First-principles data

We ran HSE on Si on C's site next to a vacancy of C in C (Fd-3m) (charge 0, spin 1, about D3d symmetry, nucleus: Si with 6 C at 1.98 to 1.99 Å, part of the defect, 1.98 Å from the atom with the most spin) (remark: the isotropic part lacks core polarization) and found that its isotropic HFCC of ²⁹Si is 94.9 MHz and its axial component b of the ²⁹Si hyperfine tensor (A∥ = a + 2b) is -1.67 MHz. When vanadium (V, which isn't a vacancy) on Si's site next to interstitial C in 4H-SiC (P63mc) (4H polytype, charge +1, spin 1, on the quasi-cubic site of Si, about C3v symmetry, nucleus: Si with 4 C at 1.85 to 1.90 Å, 3.21 Å from the atom with the most spin, mean of 6 alike) is calculated with DD-PBE0 on HSE06 geometries (remark: the ground state is unsure; the isotropic part lacks core polarization), the isotropic HFCC of ²⁹Si is -7.45 MHz and the axial component b of the ²⁹Si hyperfine tensor (A∥ = a + 2b) is -0.43 MHz. We ran r2SCAN on HSE06 geometries on a complex of germanium on the silicon site and boron on the silicon site in beta-silicon nitride (P6_3/m, #176) (charge 0, spin 1/2, about Cs symmetry, nucleus: Si with 4 N at 1.70 to 1.81 Å, 1.81 Å from the atom with the most spin) (remark: the isotropic part lacks core polarization) and found that its isotropic HFCC of ²⁹Si is 24.2 MHz and its axial component b of the ²⁹Si hyperfine tensor (A∥ = a + 2b) is 0.34 MHz. We ran PBEsol on HSE06 geometries on a complex of a nickel interstitial and a boron substitutional in silicon (charge 0, spin 1/2, about Cs symmetry, nucleus: Si with 4 Si at 2.35 to 2.37 Å, 4.68 Å from the atom with the most spin) (remark: another electronic state than HSE06's; the isotropic part lacks core polarization) and found that its isotropic HFCC of ²⁹Si is -0.11 MHz and its axial component b of the ²⁹Si hyperfine tensor (A∥ = a + 2b) is -1.50 MHz. When a complex of magnesium on the silicon site and gallium on the silicon site in alpha-quartz silicon dioxide (charge 0, spin 1/2, about C1 symmetry, nucleus: Si with 4 O at 1.56 to 1.64 Å, 3.96 Å from the atom with the most spin) is calculated with r2SCAN on HSE06 geometries (remark: the isotropic part lacks core polarization), the isotropic HFCC of ²⁹Si is -0.08 MHz and the axial component b of the ²⁹Si hyperfine tensor (A∥ = a + 2b) is -0.25 MHz. We ran PBEsol on HSE06 geometries on a complex of an oxygen vacancy and titanium on the hafnium site in hafnon (hafnium orthosilicate) (charge -1, spin 1/2, about Cs symmetry, nucleus: Si with 3 O at 1.68 to 1.69 Å, 3.37 Å from the atom with the most spin) (remark: the isotropic part lacks core polarization) and found that its isotropic HFCC of ²⁹Si is 45.2 MHz and its axial component b of the ²⁹Si hyperfine tensor (A∥ = a + 2b) is 1.54 MHz. When Co on Si's site in Si2N2O (Cmc21) (charge -2, spin 3/2, about C1 symmetry, nucleus: Si with 1 O at 1.64 Å and 3 N at 1.64 to 1.74 Å, 2.98 Å from the atom with the most spin) is calculated with PBEsol on HSE06 geometries (remark: the isotropic part lacks core polarization), the isotropic HFCC of ²⁹Si is -1.59 MHz and the axial component b of the ²⁹Si hyperfine tensor (A∥ = a + 2b) is -0.46 MHz. We ran PBEsol on HSE06 geometries on tungsten on the silicon site in zinc-blende Si0.5Ge0.5 (F-43m, #216) (an ordered alloy, charge 0, spin 1, about Td symmetry, nucleus: Si with 4 Ge at 2.40 Å, 3.95 Å from the atom with the most spin, mean of 12 alike) (remark: the isotropic part lacks core polarization) and found that its isotropic HFCC of ²⁹Si is -21.2 MHz and its axial component b of the ²⁹Si hyperfine tensor (A∥ = a + 2b) is -1.11 MHz.